Calculated properties

α-quartz SiO2 (P3221), C on O's site next to Ge on Si's site, charge 0, spin 1, about C1 symmetry, nucleus: Ge with 3 O at 1.73 to 1.74 Å and 1 C at 1.85 Å, part of the defect, 1.85 Å from the atom with the most spin
functional: DFT-HSE06
remark: the isotropic part lacks core polarization
isotropic ⁷³Ge hyperfine constant: 14.3 MHz
anisotropic ⁷³Ge hyperfine coupling constant b (A∥ = a + 2b): 0.95 MHz

elemental ruthenium (P63/mmc, no. 194), freestanding (10-10) thin film (t = 0.7 nm), 6 atomic layers thick, both surfaces Ru-terminated and cut 0.78 Å above the subsurface layer, top surface covered by an ordered O overlayer of 8.7 atoms nm⁻²
functional: DFT-r2SCAN
remark: magnetic here, unlike the bulk, perhaps spuriously; functionals differ widely on its moments
largest atomic moment, m_max: 0.54 μ_B
minimum local magnetic moment (negative if antiparallel to the largest): -0.02 μ_B
Σμ_i over all atoms in the 7-atom cell: 0.79 μ_B

bare amorphous InGaZnO4, N atom (bonded to 2 C and Si, and to In of the surface) of intact adsorbed SiH3(NiPr2), coverage 0.86 per nm²
functional: HSE06 ΔSCF on r²SCAN+rVV10 geometries
remark: its lab check passed, but had no case like this; one small patch, and a learned potential made the glass; partly dissociated, with a bond stretched by over 18%; at best metastable, as a reacted form is lower; a bond of the surface opens
N 1s core-electron binding energy (CEBE) from the adsorbate-free substrate's vacuum level on a scale anchored to one measured line: 404.76 eV

free-standing (001) slab of polar orthorhombic (Pca21) HfO2 with 6 cation layers, bulk polarization along c, both surfaces with 1 HF adsorbed apiece per 26 Å² cell, surface polarity assigned as cleaved
functional: r²SCAN+rVV10
remark: not checked against measurements; the film left that phase as it relaxed, and what it became depends on the search
mean nearest-neighbor cation–anion distance in cation layer 1 from the polarization's positive face: 2.084 Å
mean nearest-neighbor cation–anion distance in cation layer 2 from the polarization's positive face: 2.127 Å
mean nearest-neighbor cation–anion distance in cation layer 3 from the polarization's positive face: 2.124 Å
mean nearest-neighbor cation–anion distance in cation layer 4 from the polarization's positive face: 2.123 Å
mean nearest-neighbor cation–anion distance in cation layer 5 from the polarization's positive face: 2.124 Å
mean nearest-neighbor cation–anion distance in cation layer 6 from the polarization's positive face: 2.086 Å

Si(100)-(2×1), with one H on each dimer atom, tetrakis(dimethylamido)hafnium adsorbed on a full inhibitor layer of butylphosphonic acid (bound by BuPO3H2 + H* → PC4H10O3* + H2; 5.1 per nm²), 1.18 nm² cell, gas at 10 Pa
functional: transition-state theory on optB88-vdW//r²SCAN+rVV10
remark: not checked against measurements; with estimated vibrations
base-10 logarithm of the equilibrium fractional coverage of the intact adsorbate at 250 °C, without reactions: -5.6